Computed values

Rb5LiO6 [Imm2] by r2SCAN meta-GGA → electron effective mass 0.72 m_0
RbScS2O8 [P-3m1] by TASK (remark: doubtful) → electron effective mass 1.57 m_0
AgMnInS3 [P1, no. 1] by r2SCAN meta-GGA → electron effective mass 0.23 m_0
Li2AlIrO4 [P2/m] by N12 → electron effective mass 1.05 m_0
In2Ga6Se7S [P3m1, no. 156] by optB86b-vdW → electron effective mass 0.12 m_0
AsCl2Br [P1, no. 1] by r²SCAN+D3(BJ) → electron effective mass 0.55 m_0
Ca2AuN [R-3m, no. 166] by DFT-LDA (remark: doubtful) → electron effective mass 0.15 m_0
InGa2P2Sb [Cm, no. 8] by HSE06 hybrid DFT → electron effective mass 0.09 m_0
Hf2N2Se [Immm, no. 71] by r²SCAN+D3(BJ) (remark: doubtful) → electron effective mass 0.45 m_0
La6N2O2Se3S [Cm, no. 8] by r²SCAN+D3(BJ)-ATM → electron effective mass 0.95 m_0
Fr2Ga2As2O [C2/m, no. 12] by r2SCAN meta-GGA → electron effective mass 0.28 m_0
CdAl4P4Se [R3m] by optB86b-vdW → electron effective mass 0.36 m_0
Na2TaBiO6 [R3, no. 146] by DFT-LDA → electron effective mass 0.49 m_0
MgHg3S2Te2 [Amm2, no. 38] by HSE06 hybrid DFT → electron effective mass 0.06 m_0
BaMgSe2 [P63/mmc, no. 194] by HSE12+SOC (remark: doubtful) → electron effective mass 0.58 m_0
Mg2HgZnTe4 [Pmm2, no. 25] by DFT (PBEsol) → electron effective mass 0.10 m_0
SrPbO3 [I4/mcm] by TASK → electron effective mass 0.27 m_0
Rb2NaAlF6 [Fm-3m, no. 225], with the lattice vectors of K2NaAlF6 by mBJ → electron effective mass 0.56 m_0
Zn2SbBr [P-4m2, no. 115] by DFT (PBEsol) → electron effective mass 0.12 m_0
RbSnS2F [P21/m, no. 11] by WC → electron effective mass 0.58 m_0
CsKSe [R-3m, no. 166] by DFT (PBEsol) → electron effective mass 0.32 m_0
HfMo2O8 [P-3m1, no. 164] by rVV10 (remark: doubtful: it relaxed to a cell whose proportions differ from the given one's by over 8%) → electron effective mass 0.93 m_0
Ga2Al3As5 [Cm, no. 8] by r2SCAN meta-GGA (remark: doubtful) → electron effective mass 0.34 m_0
ZnSc2HfO6 [R-3] by TM (remark: doubtful) → electron effective mass 2.29 m_0